At the GGA-PBEsol level, the point defect Si(Ti)^× (site 2 of 3) in orthorhombic NbSi4Ti3 (space group Pmmm, #47) (supercell size: 32 atoms) shows a mean outward shift of the defect site's first shell of neighbours of -0.003 Å and a largest shift of a host atom of 0.156 Å.

At the PBE0@PBE level, a sheet of monoclinic SSeW (space group Pm, #6) (2 layers thick) (remark: doubtful) shows an ionization potential of 5.6 eV.

According to AM05, the point defect P(Ge) (site 3 of 5) in trigonal ordered Si0.375Ge0.625 (space group P3m1, #156) (5% P-doped) (remark: doubtful) has a net spin moment of the cell of 0.252 μB and a largest spin moment on one atom of 0.035 μB.

According to r2SCAN+D4, zinc-blende ZnS (space group F-43m) (remark: doubtful: it includes the strain energy of another functional's geometry) has an energy of formation of -1.0 eV per atom. As measured, it has a formation enthalpy of -49.2 kcal/mol (zinc blende, 298 K).

According to GGA-PBE, anti-NiAs-type NNb has a density of states within about 0.2 eV of the Fermi level of 0.199 states/eV per atom and a mean Fermi velocity of 4.745 10⁵ m/s.

According to r2SCAN+SOC, zincblende BiTl(110) surface (t_film = 9.7 Å) (remark: doubtful: the cells may differ in a second way, such as a distortion that only some of them made, so their differences needn't come from the stated change) has a density of states within about 0.2 eV of the Fermi level of 0.142 states/eV per atom.

At the MACE-MPA-0 (machine-learned potential) level, P substituting for Se in HfReS2Se2 (space group P-6m2) (under +2.4% of biaxial strain in the (0001) plane (on the ordered crystal's own axes), 1 in 8) (remark: doubtful: it includes the strain energy of another functional's geometry) shows a substitution energy of 1.7 eV.

At the GGA-PBE level, wurtzite OZn(10-10) surface (space group P63mc, #186) (t_film = 5.7 Å) shows an electron affinity of 4.5 eV. Experimentally, the (10-10) surface of OZn (P63mc) has an electron affinity of 4.6 eV (single crystal, (10-10) face, sputtered and annealed, extrapolated to time zero after annealing, ARUPS).